cubic TiAl₃, Al-site Ni (Ni(Al)), substituted fraction x = 1/24 | r2SCAN | density of states N(E) averaged over approximately EF ± 0.4 eV 0.459 states/eV per atom
hexagonal MgB₂, Mg-site Sc (Sc(Mg)), substituted fraction x = 1/24 | HSE06 | substitutional energy -2.33 eV
Ag2 Pt7 (0001) [P3̄1m, No. 162], 20.7 Å slab | PBEsol | γ_surf 1.56 J/m²
In7P6As [R3m], Ge substituting for In (site 2 of 7), 1 in 21 | LDA (remark: doubtful: it includes the strain energy of another functional's geometry) | substitutional energy 0.99 eV